Ge(SiH3)F2-H + H2O (aqueous Ge-H cleavage, SiGe cluster model), in neat water with 3 additional explicit waters, associative route; r2SCAN-D4/SMD//B3LYP-D4 (remark: this method missed its lab check; ωB97M-V's barriers for Ge and SiGe are far above those from measured etch rates); Gibbs free energy of activation ΔG‡ at 25 °C for the greatest climb from the reactants or any previously reached minimum 88.9 kJ mol⁻¹; log₁₀(k_TST/s⁻¹) per bond (pure H₂O, 25 °C) -2.8
the aqueous cleavage of the Ge-Ge bond of Ge(GeH3)2(OH)-GeH3 (a cluster model of germanium) by OH⁻, 3 further explicit waters, etchant at 1 mol/L, associative path; LC-ωPBE-D3(BJ)/SMD//B3LYP-D4 (remark: this method missed its lab check; ωB97M-V's barriers for Ge and SiGe are far above those from measured etch rates); Gibbs free energy of activation ΔG‡ at 25 °C for the greatest climb from the reactants or any previously reached minimum 94.0 kJ mol⁻¹; log10 of the reaction rate per bond in 1/s from the Eyring equation at 25 °C with 1 M etchant -3.7
aqueous-phase Ge–H bond breaking by the OH⁻ ion in Ge(GeH3)(OH)2-H (a molecular model of germanium), 3 added explicit waters, c(etchant) = 1 mol/L, along the associative path; r2SCAN-D4/SMD//B3LYP-D4 (remark: this method missed its lab check; ωB97M-V's barriers for Ge and SiGe are far above those from measured etch rates); Gibbs free energy of activation ΔG‡ at 25 °C for the greatest climb from the reactants or any previously reached minimum 85.3 kJ mol⁻¹; log10 of the reaction rate per bond in 1/s from the Eyring equation at 25 °C with 1 M etchant -2.2
Zr-N bond-breaking reaction in wet etching of an oxidized zirconium nitride surface (modeled as the cluster ZrF3-NHZr(OH)3) by aqueous OH⁻, microsolvated by 3 additional H2O, c(etchant) = 1 mol/L, bond hydrolysis; r2SCAN-D4/SMD//B3LYP-D4 (remark: this method missed its lab check; the metal has fewer neighbors than in many solids, so may react far more easily than its film; the metal may hold too few waters; ωB97M-V's barriers on metals are below measured ones; forms with a further bridge, which can be much lower, were left out); Gibbs free energy of activation ΔG‡ at 25 °C for the greatest climb from the reactants or any previously reached minimum 40.9 kJ mol⁻¹; log10 of the reaction rate per bond in 1/s from the Eyring equation at 25 °C with 1 M etchant 5.6
the aqueous cleavage of the Si-O bond of Si(CH3)3-OSi(OH)3 (a cluster model of a silylated oxide or low-k film) by HF with HCl, 3 further explicit waters, etchant at 1 mol/L, its parts already together, direct path with no adduct; PBE0-D3(BJ)/SMD//B3LYP-D4 (remark: this method missed its lab check); Gibbs free energy of activation ΔG‡ at 25 °C for the greatest climb from the reactants or any previously reached minimum 98.1 kJ mol⁻¹; per-bond log10 TST rate (rate in s⁻¹) for 1 M preassociated etchant at T = 25 °C -4.4
aqueous cleavage of the Si-O bond of SiF3-OAs(OH)2 (a cluster model of arsenic-doped oxide) by F⁻, 3 added explicit waters, c(etchant) = 1 mol/L, along the associative path; r2SCAN-D4/SMD//B3LYP-D4 (remark: this method missed its lab check); Gibbs free energy of activation ΔG‡ at 25 °C for the greatest climb from the reactants or any previously reached minimum 26.0 kJ mol⁻¹; log10 of the reaction rate per bond in 1/s from the Eyring equation at 25 °C with 1 M etchant 8.2
SiH2(OH)–Ge(SiH3)3 + H2O (aqueous Si–Ge cleavage, SiGe cluster model), neat H₂O, 3 added explicit H₂O, direct route other than the lowest-lying one located, no intermediate adduct; LC-ωPBE-D3(BJ)/SMD//B3LYP-D4 (remark: this method missed its lab check; ωB97M-V's barriers for Ge and SiGe are far above those from measured etch rates); Gibbs free energy of activation ΔG‡ at 25 °C for the greatest climb from the reactants or any previously reached minimum 70.0 kJ mol⁻¹
the aqueous cleavage of the Si-H bond of SiH3-H by F⁻, 3 further explicit waters, etchant at 1 mol/L, associative path; LC-ωPBE-D3(BJ)/SMD//B3LYP-D4 (remark: this method missed its lab check); Gibbs free energy of activation ΔG‡ at 25 °C for the greatest climb from the reactants or any previously reached minimum 112.1 kJ mol⁻¹; log10 of the reaction rate per bond in 1/s from the Eyring equation at 25 °C with 1 M etchant -6.9